{"formula": "AlB2P2As", "sg": "No. 44", "case": "biaxial ε∥ = +0.5%, (100) plane", "xc": "hybrid DFT (HSE06)", "computed smallest valence-to-conduction band gap at the same k-point [eV]": 1.000, "strain-induced change in total energy [meV/atom]": 0.728, "mean biaxial stress (tension positive) [GPa]": 1.592}
{"formula": "Pb6ZnTe7", "sg": "I4/mmm", "xc": "MACE-MPA-0 (machine-learned potential)", "remark": "without LO-TO splitting", "highest phonon wavenumber at q = 0 (without LO–TO splitting) [cm⁻¹]": 154}
{"formula": "Co2YCaGe2", "sg": "No. 164", "xc": "hybrid DFT (HSE06)", "stiffness matrix element C33 [GPa]": 86.05, "stiffness matrix element C44 [GPa]": 45.00, "νH": 0.301, "longitudinal wave velocity of the polycrystalline aggregate [km/s]": 4.880, "polycrystalline shear wave velocity [km/s]": 2.605, "elastic-constant Debye temperature TD [K]": 326.9}
{"formula": "PtTeCl2", "sg": "No. 11", "xc": "r²SCAN+rVV10", "lattice constant a [Å]": 7.480, "b [Å]": 3.712, "c lattice constant [Å]": 7.849, "D_calc [g/cm3]": 6.466, "mean nearest-neighbour (NN) spacing [Å]": 2.471, "angle between the a and c axes of the conventional cell [°]": 111.9}
{"formula": "TlP (thallium phosphide)", "sg": "No. 87", "case": "at 1 GPa", "xc": "hybrid DFT (HSE06)", "atomic volume [Å3/atom]": 26}
{"formula": "Ba2AuCu", "sg": "R3m", "xc": "hybrid DFT (HSE06)", "atomic volume [Å3/atom]": 39}
{"formula": "Al2GaIn2N5", "sg": "No. 44", "xc": "DFT (PBEsol)", "remark": "doubtful", "static relative permittivity": 11}
{"formula": "ZrTe2 (zirconium ditelluride)", "sg": "No. 166", "xc": "r²SCAN+rVV10", "electronic density of states near the Fermi level (within about 0.2 eV) [states/eV per atom]": 0.259}
{"formula": "Cd2PbS3", "sg": "No. 44", "xc": "DFT (PBEsol)", "mean clamped-ion dielectric constant": 6.580, "polarization-averaged long-wavelength refractive index": 2.565}
{"formula": "Ge5SSe3Te", "sg": "R3m", "xc": "HSE12", "computed band gap Eg [eV]": 0.6}
{"formula": "SiPt", "sg": "Pm-3m", "measured": "SiPt (phase not stated): band gap 0 eV (metallic, no gap)", "xc": "hybrid DFT (HSE06)", "computed band gap Eg [eV]": 0.0}
{"formula": "NbTiHfN3", "sg": "No. 107", "xc": "DFT (PBEsol)", "stiffness matrix element C33 [GPa]": 552.2, "stiffness matrix element C44 [GPa]": 116.0, "νH": 0.262, "longitudinal wave velocity of the polycrystalline aggregate [km/s]": 7.269, "polycrystalline shear wave velocity [km/s]": 4.129, "elastic-constant Debye temperature TD [K]": 623.5}
{"formula": "L12 Pt3Ni", "sg": "Pm-3m", "xc": "r²SCAN+rVV10", "remark": "doubtful: the run may have ended in a false, metastable or unconverged electronic or spin state", "electronic density of states near the Fermi level (within about 0.2 eV) [states/eV per atom]": 1.346, "Fermi-surface average of vF [10⁵ m/s]": 3.205, "spin polarization near the Fermi level [%]": -47.28, "maximum local spin moment [μB]": 0.999}
{"formula": "SrMg2Zn2Ga2", "sg": "R-3m", "xc": "DFT (r2SCAN)", "electron-phonon resistivity at 300 K [micro-ohm cm]": 17}
{"formula": "A15 SnZr3", "xc": "DFT (PBEsol)", "electronic density of states near the Fermi level (within about 0.4 eV) [states/eV per atom]": 1.264, "frequency of the highest optical mode at Γ in the computed cell [cm⁻¹]": 232.0}
{"formula": "Mg4SSe3", "sg": "No. 221", "case": "at 12 GPa", "xc": "DFT (r2SCAN)", "remark": "without LO-TO splitting", "highest phonon wavenumber at q = 0 (without LO–TO splitting) [cm⁻¹]": 324}
{"formula": "HgSn4SeTe4", "sg": "No. 160", "xc": "hybrid DFT (HSE06)", "remark": "doubtful", "computed smallest valence-to-conduction band gap at the same k-point [eV]": 0.769}
{"formula": "Sc2TeS", "sg": "No. 194", "xc": "MACE-MPA-0 (machine-learned potential)", "remark": "without LO-TO splitting", "highest phonon wavenumber at q = 0 (without LO–TO splitting) [cm⁻¹]": 288}
{"formula": "GeSi11C2", "sg": "No. 160", "xc": "DFT (PBEsol)", "atomic volume [Å3/atom]": 17}
{"formula": "PtW", "sg": "No. 51", "xc": "DFT (PBEsol)", "lattice constant a [Å]": 4.470, "b [Å]": 2.731, "c lattice constant [Å]": 4.932, "D_calc [g/cm3]": 20.90, "mean nearest-neighbour (NN) spacing [Å]": 2.731}
{"formula": "SnAuTi4C2", "sg": "No. 187", "xc": "rVV10", "electronic density of states near the Fermi level (within about 0.2 eV) [states/eV per atom]": 0.691}
{"formula": "GaV4Si", "sg": "No. 123", "xc": "hybrid DFT (HSE06)", "stiffness matrix element C33 [GPa]": 339.6, "stiffness matrix element C44 [GPa]": 108.6, "νH": 0.291, "longitudinal wave velocity of the polycrystalline aggregate [km/s]": 7.114, "polycrystalline shear wave velocity [km/s]": 3.865, "elastic-constant Debye temperature TD [K]": 544.3}
{"formula": "InSrCsI6", "sg": "No. 149", "xc": "r²SCAN+D3(BJ)", "remark": "without LO-TO splitting", "highest phonon wavenumber at q = 0 (without LO–TO splitting) [cm⁻¹]": 147}
{"formula": "Zn5S3TeSe", "sg": "No. 1", "xc": "Stillinger-Weber (force field)", "arithmetic mean of the Voigt and Reuss shear moduli [GPa]": 34.42, "E_Hill [GPa]": 90.59, "frequency of the highest optical mode at Γ in the computed cell [cm⁻¹]": 443.5, "mixing energy relative to Zn5S3Se2 and Zn5S3Te2 in the C2 structure [meV/atom]": 5.240, "νH": 0.316, "longitudinal wave velocity of the polycrystalline aggregate [km/s]": 5.219}
{"formula": "AuLiO2", "sg": "No. 63", "xc": "PBE0", "computed band gap Eg [eV]": 3.6}
{"formula": "GeSi4C5", "sg": "No. 44", "xc": "DFT (PBEsol)", "remark": "doubtful", "electron effective mass [m_e]": 0.29}
{"formula": "HfZnS2O", "sg": "No. 9", "xc": "hybrid DFT (HSE06)", "computed band gap Eg [eV]": 2.3}
{"formula": "Zn3HgSe2Te2", "sg": "No. 8", "xc": "DFT (r2SCAN)", "hole effective mass mh* harmonically averaged over directions [m_e]": 0.208}
{"formula": "ZnPdLa2As2O2", "sg": "No. 115", "case": "biaxial ε∥ = +1.6%, (110) plane", "xc": "MACE-MPA-0 (machine-learned potential)", "wavenumber of the lowest-lying optical phonon at the Brillouin zone centre (negative if imaginary) [cm⁻¹]": 46.67}
{"formula": "AlInCd3S6", "sg": "No. 160", "xc": "PET-OMat-S+D3(BJ) (machine-learned potential)", "formation energy [eV per atom]": -0.7}
{"formula": "Na4AuCl3", "sg": "Pm-3m", "xc": "PBEsol0", "computed band gap Eg [eV]": 4.8}
{"formula": "Ti2SnAsTe2", "sg": "P-4m2", "xc": "HSE06+D3(BJ)", "wavenumber of the lowest-lying optical phonon at the Brillouin zone centre (negative if imaginary) [cm⁻¹]": 87.52}